Simulation summary

Formula & System & Theory & Remark & Result \\
\hline
C segregated to the coincidence interface between Cu(001) and TiN(001) & most stable site, solute coverage 1 atom per 0.83 nm², 13:9 coincidence cell, 33.7° rotation, TiN strained 1.5% and 1.5% & DFT (r2SCAN) & an idealized interface, with no sites tried inside the TiN & shortest C-Cu distance from the solute 1.96 Å; shortest C-Ti distance from the solute 2.04 Å; Bader charge of the carbon solute -1.23 e; Voronoi volume of the C solute 8.3 Å3 \\
C at the Σ13 (510)[001] symmetric tilt grain boundary in fcc Cu & most stable site, one solute atom per 0.98 nm² & DFT (r2SCAN) & - & shortest C-Cu distance from the solute 1.96 Å; Bader charge of the carbon solute -1.04 e; Voronoi volume of the C solute 7.8 Å3 \\